{"formula": "hexagonal BaPd₃Ga₂", "sg": "P6/mmm", "xc": "hybrid DFT (HSE06)", "density of electronic states g(E) within roughly 0.2 eV on either side of the Fermi level [states/eV per atom]": 0.301, "shear modulus (VRH average) [GPa]": 38.11, "VRH Young's modulus [GPa]": 100.7, "elastic modulus C11 [GPa]": 130.3, "elastic modulus C12 [GPa]": 53.20, "elastic modulus C13 [GPa]": 81.76}
{"formula": "rhombohedral AgNaSn₂F₆", "sg": "R3", "xc": "DFT (r2SCAN)", "formation energy [eV per atom]": -2.29}
{"formula": "hexagonal HfScB₄", "sg": "P6/mmm", "case": "(1+1) SL", "xc": "DFT (PBEsol)", "density of electronic states g(E) within roughly 0.4 eV on either side of the Fermi level [states/eV per atom]": 0.216, "shear modulus (VRH average) [GPa]": 229.2, "VRH Young's modulus [GPa]": 515.0, "elastic modulus C11 [GPa]": 572.5, "elastic modulus C12 [GPa]": 53.95, "elastic modulus C13 [GPa]": 99.28}
{"formula": "tetragonal La₂CuGaSb", "sg": "P4/mmm", "xc": "MACE-MPA-0 (machine-learned potential)", "elastic modulus C44 [GPa]": 9.01, "ν_H": 0.374, "longitudinal acoustic velocity (polycrystalline average) [km s⁻¹]": 3.218, "aggregate shear-wave velocity V_S [km s⁻¹]": 1.444, "Debye temperature from elastic constants [K]": 159.3}
{"formula": "NiAgIn", "sg": "Imma", "xc": "SevenNet-0 (machine-learned potential)", "shear modulus (VRH average) [GPa]": 30.59, "VRH Young's modulus [GPa]": 81.71, "ν_H": 0.336, "longitudinal acoustic velocity (polycrystalline average) [km s⁻¹]": 3.849, "aggregate shear-wave velocity V_S [km s⁻¹]": 1.913, "Debye temperature from elastic constants [K]": 241.1}
{"formula": "α-Ti", "case": "shear strain of +1.8% between the [0001] and [112̄0] directions", "xc": "MEAM (force field)", "E(ε) − E(0) [meV/atom]": 0.750, "shearing stress [GPa]": 0.756}
{"formula": "cubic Pd₂AgZn", "sg": "Fm3̄m", "case": "pressurized to 8 GPa", "xc": "DFT (PBEsol)", "frequency of the lowest Γ-point optical mode (negative values denote imaginary frequencies) [cm⁻¹]": 164.3}
{"formula": "CuAl2-type FeGe₂", "xc": "PBEsol+SOC", "magnetic moment [μB/atom]": 0.40}
{"formula": "TiNbAl", "sg": "P63/mmc", "xc": "rev-vdW-DF2", "frequency of the lowest Γ-point optical mode (negative values denote imaginary frequencies) [cm⁻¹]": 116.6}
{"formula": "tetragonal BaPbO₃", "sg": "I4/mcm", "case": "biaxially strained by +2% in the (100) plane, cell otherwise fixed", "xc": "DFT (PBEsol)", "frequency of the lowest Γ-point optical mode (negative values denote imaginary frequencies) [cm⁻¹]": -68.90}
{"formula": "monoclinic Sc₄Pd₃PtZn₂", "sg": "Cm", "xc": "MACE-MPA-0 (machine-learned potential)", "atomic volume [Å³ per atom]": 18.4}
{"formula": "tetragonal MgZr₃", "sg": "I4/mmm", "case": "under biaxial strain of +1.5% in the (001) plane", "xc": "DFT (r2SCAN)", "remark": "without LO-TO splitting", "highest Γ-point phonon frequency [cm⁻¹]": 259}
{"formula": "tetragonal Zr₂As₂S", "sg": "I4/mmm", "xc": "PET-MAD-S 1.6 (machine-learned potential)", "frequency of the lowest Γ-point optical mode (negative values denote imaginary frequencies) [cm⁻¹]": 74.24}
{"formula": "hexagonal BaPdP", "sg": "P6₃/mmc", "xc": "hybrid DFT (HSE06)", "remark": "doubtful", "density of electronic states g(E) within roughly 0.2 eV on either side of the Fermi level [states/eV per atom]": 0.258}
{"formula": "orthorhombic CaZn₂O₃", "sg": "Immm", "xc": "rigid-ion Morse (force field)", "atomic volume [Å³ per atom]": 11.1}
{"formula": "rhombohedral ZrTe₂", "sg": "R3̄m", "case": "under uniaxial strain of -1.2% in the [112̄0] direction", "xc": "r²SCAN+D3(BJ)", "atomic volume [Å³ per atom]": 31.7}